DFT results

According to r2SCAN meta-GGA, the (11-20) surface of Ca2BiS in R-3m (8.0 Å film) has a mean nearest-neighbour distance of 2.851 Å, a separation of the film's two opposite outermost atomic planes of 6.120 Å and a minimum atomic pair distance r_min of 2.677 Å. According to r2SCAN+SOC, HfTi15Zn8N8 in P3m1, No. 156 has a density of states N(E) averaged over approximately EF ± 0.4 eV of 0.483 states/eV per atom. At the HSE06 hybrid DFT level, the (11-20) surface of Nb3MoAl2C2 in P3m1 (7.7 Å film) shows a calculated band-gap energy of 0.00 eV. At the HSE06 hybrid DFT level, the neutral tungsten vacancy (V_{W}) in Ta5W in Cmmm, No. 65 (24-atom simulation cell) shows a density of states N(E) averaged over approximately EF ± 0.4 eV of 0.915 states/eV per atom. According to optB88-vdW, WPtAu(101) surface in P4/nmm, No. 129 (8.1 Å thick) has a WF of 5.37 eV. At the DFT (PBEsol) level, CaY2Au2CuIn3(110) surface in Amm2, No. 38 (7.1 Å thick) (remark: doubtful) shows a density of states N(E) averaged over approximately EF ± 0.2 eV of 0.548 states/eV per atom. According to rVV10, Br substituting for Te (3-fold site) in hexagonal Sb2Te in P-3m1 (1 in 12) has a density of states N(E) averaged over approximately EF ± 0.4 eV of 0.349 states/eV per atom. At the DFT (PBEsol) level, SrCa2Zn2 in I4/mmm shows a density of states N(E) averaged over approximately EF ± 0.2 eV of 0.987 states/eV per atom. At the DFT (PBEsol) level, Ti substituting for Ta in KLa2TaO6 in R3 (1 in 4) shows a net spin magnetisation per cell of 1 Bohr magnetons and a maximum local spin moment of 0.212 Bohr magnetons. At the DFT (PBEsol) level, a zinc-on-silicon substitution (Zn_{Si}) (5-fold site) in ZrNi2Si3 in C2/m, No. 12 (site fraction 1/24) shows a density of states N(E) averaged over approximately EF ± 0.4 eV of 0.400 states/eV per atom. According to r2SCAN+D3(BJ), InAl3P2As2(010) surface in Cm, No. 8 (4.0 Å thick) has a CBM depth below vacuum of 3.62 eV. According to r2SCAN meta-GGA, an antimony-on-germanium substitution (Sb_{Ge}) in Zr4Ru7Ge6 in Im-3m, No. 229 (site fraction 1/12) has a cell length a of 8.174 Å, an average distance from the impurity site to the 5 nearest atoms of 2.658 Å and a change in average atomic volume of 1.355 %. At the vdW-DF level, VMoC in P3m1, No. 156 (remark: doubtful: it includes the strain energy of another functional's geometry) shows a heat of formation of -0.35 eV/atom. According to r2SCAN meta-GGA, BaIrNiCu in R3m, No. 160 has a density of states N(E) averaged over approximately EF ± 0.2 eV of 0.489 states/eV per atom and a ⟨vF⟩ of 3.269 10⁵ m/s. At the r2SCAN+rVV10 level, 1T-niobium ditelluride shows a density of states N(E) averaged over approximately EF ± 0.4 eV of 0.560 states/eV per atom. According to HSE06 hybrid DFT, a mercury-on-zinc substitution (Hg_{Zn}) in CdZnSi2P4 in I-4, No. 82 (site fraction 1/5) has a calculated largest gap near EF of 2.071 eV and a calculated occupied-unoccupied gap of 2.071 eV. According to PET-OMAD-S (machine-learned potential), the (110) surface of Nb2W6Mo3 in C2/m (4.4 Å film) has a surface energy of 3.15 J m⁻². At the vdW-DF2 level, HgZnSSe(010) surface in Pm, No. 6 (18.1 Å thick) shows a calculated band-gap energy of 0.61 eV. At the PET-OMat-S (machine-learned potential) level, Cr substituting for Ti (site 2 of 2) in Ti2WMoC3 in P1 (1 in 8) shows a substitution energy of 2.21 eV. According to PET-OMAD-S (machine-learned potential), RbCuTe3 in C2/c, No. 15 (remark: doubtful: it relaxed to a cell whose proportions differ from the given one's by over 8%) has a mean atomic volume of 31.1 A^3/atom. According to r2SCAN meta-GGA, BaAu2GeTe4(010) surface in I222, No. 23 (15.9 Å thick) has a VBM depth below vacuum of 5.35 eV. According to r2SCAN meta-GGA, AgCuSb(100) surface in P4/nmm, No. 129 (12.5 Å thick) has a mean nearest-neighbour distance of 2.658 Å, a separation of the film's two opposite outermost atomic planes of 10.99 Å and a minimum atomic pair distance r_min of 2.590 Å. At the HSE06 hybrid DFT level, MgCd3Se2Te2 in Cmm2, No. 35 shows a calculated largest gap near EF of 1.714 eV and a calculated occupied-unoccupied gap of 1.714 eV. At the r2SCAN+D3(BJ) level, a neutral hydrogen interstitial (H_{i}) in HfSnPtSe6 in Cm, No. 8 (27-atom simulation cell) shows a largest displacement of a host atom of 0.319 Å. At the r2SCAN+SOC level, WMo(111) surface in Fd-3m, No. 227 (10.9 Å thick) shows a surface energy of 3.68 J m⁻². At the r2SCAN meta-GGA level, Fe3Si4(001) surface in C2/m, No. 12 (4.4 Å thick) (remark: doubtful) shows a WF of 4.26 eV. At the HISS+SOC level, a thin (100)-oriented layer of Y2IrSi2 (about 13 Å thick, orientation given in the ordered crystal's axes, with scandium in place of the outermost yttrium) shows a calculated band-gap energy of 0.00 eV. At the HSE12 level, LiBaGaP2(100) surface in C2/m, No. 12 (10.8 Å thick) shows a calculated minimum direct band gap of 1.468 eV. According to DFT (PBEsol), a germanium-on-gallium substitution (Ge_{Ga}) (site 3 of 3) in a sheet of InGa3Se4 (site fraction 1/12) (remark: doubtful) has a substitution energy of 1.53 eV. Experimentally, undoped ZrSiO4 (body-centred tetragonal, I41/amd) has a band gap of 6.5 eV (approximate experimental value). At the HSE06 hybrid DFT level, a cadmium-on-zirconium substitution (Cd_{Zr}) in zirconium orthosilicate in I4_1/amd, No. 141 (site fraction 1/6) (remark: doubtful: the moment doesn't fit the electron count, so bands are partly filled on this k-mesh) shows a calculated largest gap near EF of 5.354 eV, a calculated occupied-unoccupied gap of 0.000 eV, a net spin magnetisation per cell of 1.5 Bohr magnetons and a maximum local spin moment of 0.170 Bohr magnetons. According to rVV10, a sheet of MoVSe2Te2 in Pm (3 layers) has a total magnetic moment per atom of 0.13 μ_B/atom. According to HSE06 hybrid DFT, AgAuCdO4 in P-1 has a formation energy referenced to the I41/a phases of Ag2CdO4 and Au2CdO4 of -3.698 meV/atom.